Calculations on a complex of barium replacing hafnium and sulfur replacing oxygen (Ba_{Hf}–S_{O}) in monoclinic HfO2 (P2_1/c) (charge 0, on the O site with 3 Hf at 2.04 to 2.14 Å, atom: Ba with 6 O at 2.34 to 2.64 Å and 1 S at 2.74 Å, part of the defect) with r2SCAN meta-GGA yield a ground-state Bader charge of Ba of 1.54 e.
Calculations on an O atom (bonded to 3 In and 1 Zn; 2.89 Å from the defect) at an O vacancy holding one H (charge -1; as H on metal; the missing O was bonded to 3 In; nearest metals In at 1.7 Å, In at 2.3 Å, In at 2.5 Å, In at 3.0 Å and In at 3.0 Å) in amorphous In-Zn oxide (In:Zn = 2:1) with r2SCAN meta-GGA (remark: such values missed their lab check; a learned potential made the glass; the structure isn't a minimum in HSE06; it may ionize in a larger cell; metals trap two of the electrons, and in HSE06 such forms are almost never as stable as charge +1) yield a ¹⁷O QCC (C_Q) of -3.16 MHz and a quadrupole asymmetry parameter η of 0.85.